- beta-Si3N4 [P63/m], Pt on Si's site, charge +1, spin 1/2, about Cs symmetry, nucleus: N with 3 Si at 1.71 to 1.73 Å, 4.39 Å from the atom with the most spin: r²SCAN on HSE06 geometries (remark: in a test radical the isotropic part was over 25% off the all-electron value) ¹⁴N isotropic hyperfine coupling constant 4.90 MHz, ¹⁴N anisotropic hyperfine constant b (A∥ = a + 2b) 1.68 MHz